Calculated properties

A surface Cu atom (bonded to 9 Cu, and to N of the adsorbate; 0.2 Å above the adsorbate-free surface's top heavy atom; one of 2 alike) beside the adsorbed product of the step aniline → NHPh* + H* (aniline dissociates at a bond to H) on bare Cu(111) slab (adsorbate coverage of 1.14 per nm²) was studied in r2SCAN on r2SCAN+rVV10 geometries (remark: the product may have lower forms), where its Bader effective charge of copper in the ground state equals 0.20 e, its Cu Bader charge (core-hole state, incl. hole charge) equals 0.69 e and its difference between the highest and lowest initial-state Cu 2p3/2 shifts of like atoms equals 0.15 eV.